DFT results

DFT-LDA run on ilmenite CdSnO₃, -1.5% uniaxial deformation along [11-20] finished: calculated E_gap = 0.99 eV [experiment: unstrained CdSnO3 (ilmenite, R-3): band gap 3.07 eV]
r2SCAN meta-GGA run on Ni2Cu2Al [I4/mmm], -1% biaxial strain in the (001) plane (remark: without LO-TO splitting) finished: highest phonon wavenumber at q = 0 (without LO–TO splitting) = 343 cm-1